DFT results

Compound & Symmetry & Method & Result & observed \\
\hline
calcite-type CdCO₃ & - & r2SCAN meta-GGA & shear modulus G 36 GPa; elastic modulus (E) 97 GPa & - \\
LiCa₂AuN₂ & P4₂/mnm, #136 & r2SCAN meta-GGA & density ρ 5.35 g/cm^3; E_compound − E_competing phases -12 meV/atom; cohesive energy per atom 3.88 eV per atom & - \\
Ca₃Ir(CN)₃ & P6₃/m, #176 & r2SCAN meta-GGA & total magnetic moment per atom 0.00 μ_B/atom & - \\
Rb₂HgSe₂ & Ibam, #72 & DFT (PBE) & formation enthalpy -0.84 eV per atom & - \\
Sr(IO₃)₂ & P3̄, #147 & HSE06+D3 & calculated electronic band gap 5.38 eV & - \\
Li₃LaP₂ & P3̄m1, #164 & r2SCAN meta-GGA & total magnetic moment per atom 0.00 μ_B/atom & - \\
GaTaO4 & I41md & r²SCAN+rVV10 & atomic volume 10.8 Å3/atom & - \\
Ruddlesden-Popper Sr₃Fe₂O₆ & - & r²SCAN+U & formation enthalpy -2.55 eV per atom & formation enthalpy = -684.6 kcal/mol (298 K) \\